LiTaF6 (lithium hexafluorotantalate) [R-3], Hf_Ta, Δμ at the growth limit of lowest defect ΔH_f; r²SCAN with HSE06 band edges (remark: further charges may be stable); defect formation enthalpy with the Fermi energy at midgap 0.47 eV
MnAlSi [I4mm], P on Si's site, in the growth that favours it most; r²SCAN with HSE06 band edges (remark: further charges may be stable); defect formation enthalpy with the Fermi energy at midgap 1.11 eV
Sr2NbN3 [C2/c], vanadium-on-Nb substitution, Δμ at the growth limit of lowest defect ΔH_f; r²SCAN with HSE06 band edges; defect formation enthalpy with the Fermi energy at midgap 0.18 eV
Ba2LaNbO6 [C2/m], Cr_Nb, Δμ at the growth limit of lowest defect ΔH_f; r²SCAN with HSE06 band edges; defect formation enthalpy with the Fermi energy at midgap 1.35 eV